When LiHfIrGe (No. 216) is calculated with r²SCAN, the bulk modulus is 167 GPa.

We ran PET-OMat-S (machine-learned potential) on CoAg2PdIn2 (No. 156) and found that its bulk modulus is 97 GPa.

We ran GGA-PBEsol on Ti3Pt12Cu (No. 123) (lattice fixed to that of Mn3Pt12Cu) and found that its bulk modulus is 284 GPa.

We ran r2SCAN+D3(BJ) on ZrSnS4 (No. 12) (lattice fixed to that of ZrTiS4) and found that its bulk modulus is 60 GPa.

When Sn2ZnN (No. 194) (lattice fixed to that of Ti2ZnN) is calculated with r²SCAN, the bulk modulus is 297 GPa.

When BaPb2Te3 (No. 164) is calculated with vdW-DF2, the bulk modulus is 33 GPa.

When Sr4Bi2O (No. 107) is calculated with GGA-PBEsol, the bulk modulus is 38 GPa.

When NbAlRu (No. 51) is calculated with GGA-PBEsol, the bulk modulus is 186 GPa.

When Ru2NiCuAl2 (P4mm) is calculated with MACE-MPA-0 (machine-learned potential), the bulk modulus is 185 GPa.

When NaWF6 (Fm-3m) is calculated with PET-OMat-S (machine-learned potential), the bulk modulus is 22 GPa.

When Cd4Zn2S3Te3 (No. 156) is calculated with Stillinger-Weber (force field), the bulk modulus is 57 GPa.

When Pb4CdSe5 (No. 166) is calculated with PET-MAD-S 1.6 (machine-learned potential), the bulk modulus is 51 GPa.

When MnSnSb2O8 (No. 65) is calculated with SevenNet-l3i5 (machine-learned potential) (remark: not the ground state), the bulk modulus is 158 GPa.

We ran LDA on PbMgPF (No. 129) and found that its bulk modulus is 64 GPa.

When Co3NP (Cmcm) is calculated with MACE-MPA-0 (machine-learned potential), the bulk modulus is 122 GPa.

We ran HSE06 on TaCoGa2 (No. 63) and found that its bulk modulus is 189 GPa.

When In2Al3AsBi4 (No. 160) (lattice fixed to that of In2Al3AsSb4) is calculated with PET-MAD-S 1.6 (machine-learned potential), the bulk modulus is 60 GPa.

When TaW5Nb (No. 42) is calculated with GGA-PBEsol, the bulk modulus is 284 GPa.

We ran PET-OMat-S (machine-learned potential) on ScTiPd6 (No. 123) and found that its bulk modulus is 157 GPa.

When LaH2Br (No. 166) is calculated with vdW-DF2, the bulk modulus is 30 GPa.

When Al2SnSe (No. 122) is calculated with GGA-PBEsol, the bulk modulus is 51 GPa.

When GaAl4Sb5 (No. 119) is calculated with HSE06, the bulk modulus is 56 GPa.

When NiAg8 (No. 139) is calculated with EAM (force field), the bulk modulus is 112 GPa.

We ran LDA on In2GaPSb2 (I-4m2) and found that its bulk modulus is 56 GPa.

When rock-salt ZrS (Fm-3m) is calculated with MACE-MPA-0 (machine-learned potential), the bulk modulus is 137 GPa.

We ran MACE-MPA-0 (machine-learned potential) on cubic titanium(III) fluoride and found that its bulk modulus is 95 GPa.

We ran SevenNet-l3i5 (machine-learned potential) on PtNi2Cd4 (No. 166) and found that its bulk modulus is 82 GPa.

We ran AM05 on SrTe3 (No. 113) (remark: doubtful: this method may have relaxed the cell to another structure than the given one) and found that its bulk modulus is 28 GPa.

We ran HSE06 on RbNaBa2P2 (P-4m2) and found that its bulk modulus is 27 GPa.

When Pd3Sb2Sn3 (R-3m) is calculated with PET-OMAD-S (machine-learned potential), the bulk modulus is 83 GPa.

When Pb2STe (R-3m) is calculated with GGA-PBEsol, the bulk modulus is 52 GPa.

We ran GGA-PBEsol on Ca2Ag2PbSn3 (No. 8) (at 0.5 GPa) and found that its bulk modulus is 57 GPa.